Calculated properties

## PrRh2B2C in I4/mmm, no. 139
r2SCAN+rVV10 results
remark: 4f moments left out
net moment: 0.0 μB/atom